rev-vdW-DF2 predicts that CH3OH adsorbed on the Ru(0001) surface precovered with 5.9 × 10^14 CH3/cm² (1.02 nm² cell) has a smallest bond length between O of the adsorbate and Ru of the surface of 2.29 Å, an intra-adsorbate C–H bond length of 1.10 Å, an intra-adsorbate C–O bond length of 1.44 Å and an intra-adsorbate O–H bond length of 0.98 Å.